Computed values

reaction MoH2Cp2* → MoH2(Cp)* + (Cp)* on Mo(321) by r2SCAN+rVV10//rev-vdW-DF2 (remark: this method puts whole depositions too far uphill) => reaction energy with each species adsorbed separately -1.85 eV
the gas-phase dissociative ionization e⁻ + APTES → Si(OEt)3 + NH2CH2CH2CH2⁺ (rearranged) + 2 e⁻, parent molecule: (3-aminopropyl)triethoxysilane by r2SCAN-D4//ωB97X-D3(BJ) (remark: not checked against measurements) => thermochemical onset at 0 K 9.65 eV
Sr2TiO4 (Ruddlesden-Popper), film orientation: (001), biaxial strain: +2%, SG: I4/mmm by r2SCAN+rVV10 (remark: not checked against measurements) => deformation energy vs. the unstressed lattice 63.3 meV per formula unit, ⟨σ_∥⟩ (tension positive) 5.1 GPa
lone Zn atom on free-standing graphene with a N–O alternately co-doped double vacancy (4 rim atoms substituted), at its energetically most favourable site by r2SCAN+rVV10 => out-of-plane distance from the centre plane of the sheet 0.00 angstrom, QTAIM charge of Zn 1.29 e, μ_Zn (Hirshfeld) 0.00 μ_B, N↑ − N↓ 0 μ_B, shortest Zn–N interatomic distance 1.89 angstrom, shortest Zn–O interatomic distance 1.99 angstrom